Computed values

crystal & system & functional & Bader charge of the reacting Sb atom at the transition state [e] \\
\hline
α-cristobalite SiO$_2$(101) with 4.9 single Si-OH groups per nm² & reaction O-Sb(OEt)2* + H2O + H2O → O-Sb(OH)(OEt)* + EtOH + H2O (co-reactant's ligand exchange; following O-H* + Sb(OEt)3 → O-Sb(OEt)2* + EtOH; the grafted Sb is bonded to one O of the surface), periodic surface cell, 1.63 nm² & r²SCAN+rVV10 & 2.01 \\